Simulation summary

Calculations on Sn3SiGe4 (space group P-43m) with r²SCAN+SOC yield a mean atomic volume of 26.7 A^3/atom.
Calculations on RbBiO2 (space group C2/c) with r²SCAN+D3(BJ) yield a mean atomic volume of 20.7 A^3/atom.
Calculations on AgHg2AlSe4 (space group I-42m) with PET-OMAD-S (machine-learned potential) yield a mean atomic volume of 26.3 A^3/atom.
With DFT (PBEsol), we obtain for Al2B3N5 (space group I-4m2) (at a pressure of 5 GPa) a mean atomic volume of 7.4 A^3/atom.